Computed values

Formula	Space group	System	Functional	Remark	⁶⁹Ga isotropic hyperfine coupling [MHz]	Dipolar hyperfine coupling T(⁶⁹Ga) (A∥ = A_iso + 2T) [MHz]
wurtzite gallium mononitride	P6_3mc, #186	nitrogen-scandium pair (N_i–Sc_Ga), charge 0, spin 1/2, about C1 symmetry, nucleus: Ga with 4 N at 1.92 to 1.94 Å, 2.75 Å from the atom with the most spin	DD-PBE0 on HSE06 geometries	the isotropic part lacks core polarization	165	18.4
zinc-blende GaAs	F-43m	C on As's site next to Ga on As's site, charge 0, spin 1/2, about Cs symmetry, nucleus: Ga with 4 As at 2.45 to 2.48 Å, 6.04 Å from the atom with the most spin, mean of 2 alike	PBEsol on HSE06 geometries	probably depends on the cell's size; the isotropic part lacks core polarization	17.0	4.02
β-gallia	C2/m, #12	tantalum-on-gallium substitution (Ta_Ga), charge +1, spin 1/2, on the Ga site with 6 O at a mean 2.00 Å, about Cs symmetry, nucleus: Ga with 6 O at 1.91 to 2.08 Å, 3.14 Å from the atom with the most spin, mean of 2 alike	DD-PBE0 on HSE06 geometries	sensitive to the k-mesh; the isotropic part lacks core polarization	305	2.87
zinc-blende GaP	F-43m	Cd on Ga's site next to interstitial H, charge -1, spin 1/2, about C3v symmetry, nucleus: Ga with 4 P at 2.36 to 2.37 Å, 2.97 Å from the atom with the most spin, mean of 3 alike	PBEsol on HSE06 geometries	this charge is never the stable one; the isotropic part lacks core polarization	39.3	0.07
ordered Hf0.5Zr0.5O2	Pc, #7	yttrium-gallium pair (Y_Zr–Ga_Hf), polar orthorhombic phase, Hf and Zr in alternate (001) planes, charge -1, spin 1/2, about C1 symmetry, nucleus: Ga with 6 O at 1.98 to 2.06 Å, part of the defect, 2.0 Å from the atom with the most spin	r²SCAN on HSE06 geometries	this charge is never the stable one; the isotropic part lacks core polarization; in a test radical the isotropic part was over 25% off the all-electron value	-81.5	0.85